First-principles data

regular Si-Si bond with added H and F near the interface of SiO2 on Si0.75Ge0.25(001) strained to Si, 1.6 angstroms inside the Si0.75Ge0.25 from interface 1; HSE (remark: one site in one model; the passivant doesn't stay bonded at the defect; the defect moves or rebonds away from this site; not checked against measurements); Eb relative to isolated H and F atoms (positive if bound), charge state q = +2 before and after binding: 6.80 eV